| Crystal | Space group | System | Method | Remark | Result | expt. |
|---|---|---|---|---|---|---|
| NaBi(110) surface | P4/mmm, tetragonal | 9.6 Å film | r²SCAN | doubtful | DOS near E_F (about ±0.2 eV) 0.321 states/eV per atom | - |
| Al₆PAs₅ | P3m1, trigonal | - | HSE06@PBE | - | theoretical largest eigenvalue gap in the neighborhood of the Fermi level 2.019 eV; theoretical ε(lowest unoccupied) − ε(highest occupied) 2.019 eV | - |
| PtSn4 | Ccce | - | PBE | - | formation enthalpy -0.3 eV/atom | - |
| Cr₈CN₃ | C222, orthorhombic | - | PBEsol | - | formation enthalpy -0.4 eV/atom | - |
| MgZnO₂ | Cmmm, orthorhombic | - | PBE | - | lattice parameter a 7.868 Å; length of lattice vector b 7.890 Å; length of lattice vector c 3.299 Å; theoretical density 3.946 g/cc; avg. NN distance r_NN 1.969 Å; shortest interatomic distance d_min 1.958 Å | - |
| Sc₃Al₂N₅(001) surface | Immm, orthorhombic | 22.8 Å film | PBEsol | - | electron affinity χ 2.6 eV | - |
| Sn₂S₃Te | P3m1, trigonal | Se replacing Te, 1 in 4 | vdW-DF | - | DOS near E_F (about ±0.4 eV) 0.202 states/eV per atom | - |
| BiSbSeTe₂ | R3m, rhombohedral | 2D sheet, 1 layer | LDA | - | cleavage energy E_cl 0.3 J/m² | - |
| WSn₂ | P6₂22, hexagonal | Sb replacing Sn, 5.56% Sb | PBE | - | lattice parameter a 5.250 Å; length of lattice vector c 7.551 Å; doped-site bond distance d_avg, averaged over the 10 nearest neighbours 2.989 Å; relative change in volume per atom 0.507 % | - |
| wurtzite GaAs(112̄0) surface | - | 10.1 Å film | PBE | - | electron affinity χ 4.0 eV | GaAs (F-43m): electron affinity 4.07 eV (300 K) |
| SbGaSe₂Te | C2/m, monoclinic | 2D sheet, 2 layers | PBE+D3(BJ) | - | valence band maximum below the vacuum level 5.0 eV | - |
| Ta₂NbN₃ | P6̄, hexagonal | Zr replacing Ta (3-fold site), 1 in 12 | PBEsol | - | substitutional energy -0.8 eV | - |